Simulation summary

| Compound | System | Theory | Remark | Result |
|---|---|---|---|---|
| hydroxylated m-HfO2(-111) (2.3 terminal OH nm⁻², 2.3 bridging OH nm⁻²) | reaction O-H* + AlBr3 → O-AlBr2* + HBr (first ligand exchange), in-plane supercell area of 1.31 nm² | r²SCAN+rVV10 | not checked against measurements; other bonds change too; that state lies past the path's highest saddle | reactant Ead (negative for exothermic adsorption) -3.32 eV |
| elementary step N2O* → NO* + N* over Mo(110) in the presence of 1.7 adsorbed PhEt molecules per nm² | 1.75 nm² cell, PhEt: ethylbenzene | harmonic transition-state theory on r²SCAN+rVV10//rev-vdW-DF2 | the same calculation in rev-vdW-DF2 missed its lab check on clean surfaces' barriers; it may split as it lands; the search may have missed a lower arrangement of the layer | log10 of the forward rate constant in s⁻¹ at 200 °C 7.2; log10 of the forward rate constant in s⁻¹ at 300 °C 8.2; log10 of the forward rate constant in s⁻¹ at 400 °C 9.0 |